DFT results

Calculations on tetragonal CuPt₃Ni₂ [P4/mmm, tetragonal] with DFT (r2SCAN) (remark: metallic, and in good metals electrons carry most of the heat) yield a Pugh ratio (K/G) of 2.52, a longitudinal speed of sound of 4.63 km/s, a shear-wave speed cs of 2.36 km/s, an average speed of sound of 2.64 km/s, a θD of 333 K and a theoretical minimum κL of 0.93 W/(m K).
With DFT (r2SCAN), we obtain for triclinic Na₄SiO₄ [P-1, triclinic] an electron density-of-states effective mass of 0.48 m₀, a NC (300 K) of 8.3e+18 per cm³, an energy offset of the second conduction band from the first of 1.80 eV, a hole eff. mass of 18 m₀, a mdh* of 16 m₀ and an effective DOS Nv (T = 300 K) of 1.6e+21 per cm³.
When BeTe (F-43m) is measured, the refractive index is 2.65 (at 589 nm). Calculations on tetragonal BeTe [P4₂/mnm, tetragonal] with r2SCAN shifted to the HSE06 gap+SOC yield a real part of the refractive index at 589 nm with the electric field perpendicular to c of 2.72 and a real part of the refractive index for E ∥ c at 589 nm of 2.65.
Calculations on triclinic VO₂F [P1, triclinic] with r2SCAN+SOC yield a valence-band spin-splitting energy of 0.00 meV, a conduction-band spin splitting of 6 meV and a coefficient α of the linear-in-k spin splitting in the conduction band of 0.05 eV Å.
Calculations on C13H14Cl2N2Pb [P21/m] with r2SCAN+rVV10 shifted to the HSE06 gap yield a direct-transition absorption onset at α = 1 × 10⁴ cm⁻¹ of 4.32 eV, a theoretical blueshift of the absorption onset from the bandgap of 0.27 eV, a direct-transition absorption onset at α = 10 × 10⁴ cm⁻¹ of 5.32 eV, a direct absorption coefficient at 589 nm of 0.00 per μm and a theoretical maximum power conversion efficiency of a 0.5 μm thick solar cell from direct absorption of 0.0 %.
Calculations on tetragonal Ga₄Au₃RhY₂ [P-4m2, tetragonal] with DFT (r2SCAN) yield a nearest-neighbour Au–Ga distance of 2.49 Å, a nearest-neighbour Rh–Ga distance of 2.53 Å and a nearest-neighbour Y–Au distance of 3.16 Å.
With DFT (r2SCAN), we obtain for tetragonal CoFeTi₂Sb₂ [P-4m2, tetragonal] a theoretical band gap including spin-orbit coupling of 0.00 eV.
Calculations on trigonal CrSrAsO₆ [P312, trigonal] with r2SCAN+U yield a total magnetic moment per atom of 0.11 μB per atom.
Calculations on monoclinic Np₂CeK₃S₆ [C2/m, monoclinic] with r2SCAN+rVV10 yield a theoretical direct gap Eg^dir of 0.54 eV and a theoretical band gap including spin-orbit coupling of 0.46 eV.
With DFT (r2SCAN), we obtain for tetragonal Zn₄NiY₅ [P4/mmm, tetragonal] (remark: metallic, and in good metals electrons carry most of the heat) a Pugh ratio (K/G) of 1.94, a longitudinal speed of sound of 4.48 km/s, a shear-wave speed cs of 2.48 km/s, an average speed of sound of 2.76 km/s, a θD of 294 K and a theoretical minimum κL of 0.67 W/(m K).
Calculations on tetragonal Pd₈Sb [I4/mmm, tetragonal] with DFT (r2SCAN) yield a shear modulus of 35.4 GPa, a Young's modulus of 99.6 GPa, a lateral contraction ratio ν of 0.41, a theoretical density of 11.6 g/cc, a modulus of hydrostatic compression of 176 GPa and an elastic anisotropy index Aᵁ of 4.6.
Calculations on tetragonal BiZrHf [P4/nmm, tetragonal] with DFT (r2SCAN) yield a ρλ along the worst axis of 33.2 ×10⁻¹⁶ Ω m².